Computed values

[MACE-MPA-0 (machine-learned potential)] tetragonal Na4Ag4Se2TeS in I4mm, +0.8% [100] uniaxial strain: strain energy per atom = 0.127 meV atom⁻¹, uniaxial tensile stress (negative in compression) = 0.222 GPa
[EAM (force field)] trigonal CoAgCu in P3m1, under biaxial strain of -4.5% in the (0001) plane, other dimensions fixed: strain energy per atom = 58.18 meV atom⁻¹, direction-averaged in-plane stress σip (positive for tension) = -16.78 GPa
[MACE-MPA-0+D3(BJ) (machine-learned potential)] SnGeSi2O8 in Cmm2, +2.4% uniaxial strain along [100]: strain energy per atom = 7.032 meV atom⁻¹, uniaxial tensile stress (negative in compression) = 9.778 GPa
[PET-OMat-S (machine-learned potential)] rhombohedral Ga5P3As2 in R3m, under uniaxial strain of -4.5% in the [1-100] direction, other dimensions fixed: strain energy per atom = 19.64 meV atom⁻¹, uniaxial tensile stress (negative in compression) = -6.567 GPa
[PET-MAD-S 1.6 (machine-learned potential)] tetragonal Ba2ZrSi2O8 in P4bm, under biaxial strain of -3% in the (001) plane: strain energy per atom = 16.84 meV atom⁻¹, direction-averaged in-plane stress σip (positive for tension) = -5.931 GPa
[PBE+D3] demicheleite-(Br) (BiSBr), under biaxial strain of +3% in the (100) plane: strain energy per atom = 8.176 meV atom⁻¹, direction-averaged in-plane stress σip (positive for tension) = 1.429 GPa
[GGA-PBE] trigonal InAlN2 in P3m1, +1% [0001] uniaxial strain: strain energy per atom = 1.083 meV atom⁻¹, uniaxial tensile stress (negative in compression) = 2.767 GPa
[PBE+D3(BJ)] tetragonal Ge9Si in I-4m2, strained +2.25% in shear between [100] and [001]: strain energy per atom = 2.184 meV atom⁻¹, shear stress = 1.320 GPa